First-principles data

compound  symmetry  case  theory  energy relative to the unstrained cell [meV/atom]  mean in-plane stress, positive in tension [GPa]
Au2CuGe3  P-3m1  +0.75% biaxial strain in the (0001) plane  MACE-MPA-0 (machine-learned potential)  0.778  0.883